post-reaction complex of the ligand exchange Hf(CH₃)₃F + Al(CH₃)₃ → Hf(CH₃)₄ + Al(CH₃)₂F in the gas phase, spin-zero state
functional: ωB97X-D3(BJ)
interatomic distance R(Hf-F) for the bond cleaved during the reaction: 2.11 angstrom
bond order (Mayer) of the Hf–F bond broken on going from reactants to products: 0.47
interatomic distance R(Al-C) for the bond cleaved during the reaction: 2.06 angstrom
bond order (Mayer) of the Al–C bond broken on going from reactants to products: 0.73
Hf–C distance (bond formed in the reaction): 2.51 angstrom
Mayer bond order for the hafnium–carbon bond established in the course of the reaction: 0.41

first-order saddle point on the gas-phase protolysis pathway from HfFI₃ + HI to HfI₄ + HF, on the singlet potential energy surface
functional: ωB97X-D3(BJ)
breaking hafnium–fluorine bond distance: 2.07 angstrom
order of the breaking hafnium-fluorine bond from Mayer analysis: 0.61
breaking hydrogen–iodine bond distance: 1.80 angstrom
order of the breaking hydrogen-iodine bond from Mayer analysis: 0.62
Hf···I separation in the nascent bond: 2.97 angstrom
Mayer bond order (MBO) of the Hf–I bond being formed: 0.55